Simulation summary

crystal, symmetry, system, method, calculated band gap [eV]
YGaI2Cl2, "P-1, no. 2", -, r²SCAN+rVV10, 1.94
LiSnBr3, "R3c, no. 161", "(11-20) surface plane, 3.6 Å film", hybrid DFT (HSE06), 4.32
Hf2TiSiC4, "P3m1, no. 156", "(11-20) surface plane, 6.8 Å film", hybrid DFT (HSE06), 1.36
Rb2CuTaSe4, "Fddd, no. 70", "(010) surface plane, 17.3 Å film", optB88-vdW, 1.26
tungsten(VI) sulfide, "P6/mmm, no. 191", -, HSEsol, 0.00
NiAu2Sn4, "C2/m, no. 12", -, GAM, 0.00
Cs2PdS2, Cmc21, "(100) surface, 5.5 Å film", r²SCAN+D3(BJ), 0.00
Mo3Ga2B2, "Immm, no. 71", -, HSE12s, 0.00
HfZr4In, "P2/m, no. 10", -, HISS, 0.00
Au6In2BiSb3, "Pm, no. 6", -, hybrid DFT (HSE06), 0.00
SrCdSbBr, "C2/m, no. 12", -, r²SCAN0, 1.90
KAuCl2, "C2/m, no. 12", "(100) surface plane, 12.2 Å film", hybrid DFT (HSE06), 5.03